{"formula": "HfSiC2", "sg": "P6_3mc, #186", "xc": "r²SCAN", "E_form [eV/atom]": -0.17}
{"formula": "InGaAs2", "sg": "P3m1, #156", "xc": "PBE", "E_form [eV/atom]": -0.26}
{"formula": "NbReSe3Te", "sg": "P3m1", "xc": "PET-OMat-S (machine-learned potential)", "remark": "doubtful: it includes the strain energy of another functional's geometry", "E_form [eV/atom]": -0.36}
{"formula": "MgMn3Zn4O8", "sg": "Cm, #8", "xc": "PBE+U", "E_form [eV/atom]": -2.00}
{"formula": "CdAg2Ge", "sg": "Fm-3m, #225", "xc": "PW91", "E_form [eV/atom]": 0.13}
{"formula": "Ni4Ag5Sn3", "sg": "P3m1", "xc": "SevenNet-0 (machine-learned potential)", "E_form [eV/atom]": 0.04}
{"formula": "Li2TaNbO6", "sg": "C2, #5", "xc": "WC", "remark": "doubtful: it includes the strain energy of another functional's geometry", "E_form [eV/atom]": -2.64}
{"formula": "NbVSi2", "sg": "Pmmm", "xc": "PET-OMat-S (machine-learned potential)", "E_form [eV/atom]": -0.28}